Computed values

We ran r2SCAN molecular dynamics on the recoil ejection of Pd from the surface of uncovered Pd(100) substrate (E_recoil = 5.426 eV, directed along the outward normal, on the topmost Pd (8 Pd–Pd bonds to the slab), A_cell = 1.21 nm², T = 0 K, single run) and found that its force pulling the Pd back (at 172.54 fs) is 0.62 eV/Å and its force pulling the Pd back (at 220.54 fs) is 0.33 eV/Å.